Calculated properties

Hf3Zr3GaBi2 (P-62m), (10-10) surface, 19.7 Å film by r2SCAN+rVV10+SOC => work function Φ 3.73 eV
LaScP (No. 139), Lu_Sc, 1 out of 10 by optB88-vdW (remark: doubtful: it includes the strain energy of another functional's geometry) => substitution energy E_sub 0.30 eV